{"compound": "SrZnO2", "space_group": "I-42d", "method": "r2SCAN", "remark": "has imaginary modes", "most imaginary phonon frequency [cm-1]": -88, "highest phonon frequency [cm-1]": 584, "highest longitudinal phonon frequency at gamma [cm-1]": 584}
{"compound": "tetragonal La3N5W", "space_group": "I4/mcm", "method": "r2SCAN", "remark": "has imaginary modes", "most imaginary phonon frequency [cm-1]": -152, "highest phonon frequency [cm-1]": 952}
{"compound": "monoclinic LiO5SiTa", "space_group": "C2/c", "method": "r2SCAN", "remark": "has imaginary modes", "most imaginary phonon frequency [cm-1]": -162, "highest phonon frequency [cm-1]": 1098, "highest longitudinal phonon frequency at gamma [cm-1]": 1075}
{"compound": "monoclinic BaNbS4", "space_group": "C2/c", "method": "r2SCAN+rVV10", "remark": "has imaginary modes", "most imaginary phonon frequency [cm-1]": -101}
{"compound": "triclinic Ag5F7", "space_group": "P-1", "method": "r2SCAN", "remark": "has imaginary modes", "most imaginary phonon frequency [cm-1]": -54}
{"compound": "orthorhombic Be2O7Rb2Si2", "space_group": "Pnn2", "method": "r2SCAN", "remark": "has imaginary modes", "most imaginary phonon frequency [cm-1]": -21, "highest phonon frequency [cm-1]": 1195, "highest longitudinal phonon frequency at gamma [cm-1]": 1195}
{"compound": "monoclinic Ag2O3Te", "space_group": "C2/m", "method": "r2SCAN+rVV10", "remark": "has imaginary modes", "most imaginary phonon frequency [cm-1]": -27, "highest phonon frequency [cm-1]": 737, "highest longitudinal phonon frequency at gamma [cm-1]": 736}
{"compound": "tetragonal AgCu2F8La", "space_group": "I-4", "method": "r2SCAN", "remark": "has imaginary modes", "most imaginary phonon frequency [cm-1]": -24, "highest phonon frequency [cm-1]": 543, "highest longitudinal phonon frequency at gamma [cm-1]": 542}
{"compound": "orthorhombic As2FeO", "space_group": "Pmc21", "method": "r2SCAN+rVV10", "remark": "has imaginary modes", "most imaginary phonon frequency [cm-1]": -14, "highest phonon frequency [cm-1]": 568, "highest longitudinal phonon frequency at gamma [cm-1]": 568}
{"compound": "ZnSeO4", "space_group": "Pnma", "method": "r2SCAN", "remark": "has imaginary modes", "most imaginary phonon frequency [cm-1]": -12, "highest phonon frequency [cm-1]": 947, "highest longitudinal phonon frequency at gamma [cm-1]": 947}
{"compound": "orthorhombic O4Sc4Se3", "space_group": "Amm2", "method": "r2SCAN", "remark": "has imaginary modes", "most imaginary phonon frequency [cm-1]": -60, "highest phonon frequency [cm-1]": 620, "highest longitudinal phonon frequency at gamma [cm-1]": 596}
{"compound": "Ba3GeO4", "space_group": "Pmn21", "method": "r2SCAN", "remark": "has imaginary modes", "most imaginary phonon frequency [cm-1]": -57, "highest phonon frequency [cm-1]": 669, "highest longitudinal phonon frequency at gamma [cm-1]": 661}